Q: What does PBEsol give for the point defect Ba_{i}^0 in BaCdOPo in P6_3mc (32-atom cell, from the pure elements) (remark: doubtful)?
A: The E_form is 1.60 eV.

Q: What does r2SCAN give for the CaRh2Ge2 (100) surface in I4/mmm (8.2 Å film)?
A: The average nearest-neighbor distance is 2.549 Å, the slab thickness between the outermost nuclei is 6.473 Å and the shortest interatomic contact is 2.395 Å.

Q: What does optB86b-vdW give for Sr2RhAgN in P4/mmm?
A: The N(E) within ~0.4 eV of E_F is 0.400 states/eV per atom.

Q: What does r2SCAN give for Cu2In3Ga in P-4m2?
A: The unit cell dimension a is 4.373 Å and the length of lattice vector c is 6.154 Å.

Q: What does PBEsol give for Ge substituting for Al (12-fold site) in Mn3CoAl4 in P4/mmm (1 in 16)?
A: The ΔE_sub is 0.25 eV.

Task: estimate the PBEsol result for Pd5Te in C2/m.
Answer: B_0 178 GPa

Q: What does HSEsol give for Ta3TiMo2Pt2 in I4mm (remark: doubtful: the cell and its end members may not have kept one structure)?
A: The mixing enthalpy with respect to P4/mmm Ti2MoPt and P4/mmm Ta2MoPt is -13.23 meV per atom.

Task: estimate the HSE06 result for the point defect I_{S} (site 1 of 3) in wurtz-stannite Cu2ZnSiS4 (12.5% I).
Answer: calculated maximum bandgap in the neighbourhood of the Fermi energy 1.080 eV, calculated ε(lowest unoccupied) − ε(highest occupied) 0.514 eV, total spin moment m_s of the cell 1 μ_B and largest local spin magnetic moment μ_spin 0.263 μ_B
In the lab, undoped Cu2ZnSiS4 (orthorhombic, wurtzite-derived, Pmn21) shows a band gap of 3.04 eV.

Task: estimate the r2SCAN result for the point defect Nb_{Pt} in 1T-PtS2 (1 in 9).
Answer: total spin moment m_s of the cell 1 μ_B and largest local spin magnetic moment μ_spin 0.610 μ_B

Task: estimate the r2SCAN result for the NiAs-type NbS (10-10) surface (14.1 Å film).
Answer: E_surf 0.90 J/m^2

Task: estimate the HSE06 result for the WIr3Co2 (110) surface in C2/m (10.1 Å film) (remark: doubtful: it includes the strain energy of another functional's geometry).
Answer: E_surf 2.78 J/m^2

Task: estimate the BEEF-vdW result for the point defect Br_{Se} in a sheet of Mo2S2SeTe (1 in 6).
Answer: total spin moment m_s of the cell 1 μ_B and largest local spin magnetic moment μ_spin 0.343 μ_B